Computed values

r²SCAN predicts that Cd₂TeSe (P-4m2) has a D_calc of 5.62 g/cc, an E_hull (compound itself excluded from the hull) of 15 meV atom⁻¹ and an energy of cohesion of 2.39 eV per atom.
r²SCAN predicts that VCr₂Si (P4₂/mmc) has a K0 of 248 GPa.